HSE run on silicon dioxide (SiO2) (Ia-3d), +1.5% biaxial strain parallel to (111) finished: calculated E_gap = 7.34 eV; vs observed: unstrained SiO2 (hexagonal, P3121): band gap 8.9 eV (direct)
SCAN+rVV10 run on 3C-aluminium nitride, under 3 GPa pressure finished: CBM effective mass = 0.37 mₑ
r²SCAN run on A15 niobium stannide (Pm-3n), -3% biaxial strain parallel to (110) finished: density ρ = 9.076 g/cm³, mean distance to the closest neighbouring atom = 2.674 Å, minimum first-shell distance around Nb = 2.572 Å, distance from niobium to the furthest atom in its first coordination sphere = 3.381 Å, ε_⊥ (normal to the (110) plane) = 3.584 %; vs observed: unstrained Nb3Sn (Pm-3n): density 8.92 g/cm³
HISS run on Ca2NiAu3Ga4 (P-4m2), +2.4% biaxial strain parallel to (100) finished: volume per atom = 19.8 Å3/atom